Simulation summary

[LDA] CsMg2Zn2As3 in P-4m2, neutral As vacancy (4-fold site), 32-atom cell, from the pure elements (remark: doubtful: it includes the strain energy of another functional's geometry): formation energy = 2.28 eV
[SCAN+rVV10] Ta3ZrC4 in No. 166, neutral tantalum vacancy defect (Vac_Ta) (site 1 of 2), 32-atom cell, chemical potentials of the pure elements (remark: doubtful: it includes the strain energy of another functional's geometry): formation energy = 5.34 eV
[r²SCAN] PbAl2ZrO6 in R3, neutral Zr-on-Pb antisite, 70-atom cell, from the pure elements: formation energy = -1.43 eV
[r²SCAN] AuMnLa2N in No. 123, neutral lanthanum vacancy defect (Vac_La), 30-atom cell, chemical potentials of the pure elements: formation energy = 2.76 eV
[TPSS] Ge4SiC in No. 119, neutral silicon interstitial (Si_i), 30-atom cell, chemical potentials of the pure elements (remark: doubtful: it includes the strain energy of another functional's geometry): formation energy = -0.16 eV
[PET-OMat-S (machine-learned potential)] BiPd6Mn in No. 123, neutral palladium vacancy defect (Vac_Pd) (next to 4 Bi and 8 Pd), 32-atom cell, chemical potentials of the pure elements: formation energy = 0.58 eV
[PET-OMAD-S (machine-learned potential)] KB3H8 in No. 63, neutral potassium vacancy defect (Vac_K), 72-atom cell, chemical potentials of the pure elements: formation energy = 2.91 eV
[PET-OMAD-S (machine-learned potential)] Sn2BaCs2S4 in No. 12, neutral cesium vacancy defect (Vac_Cs), 27-atom cell, chemical potentials of the pure elements: formation energy = 2.00 eV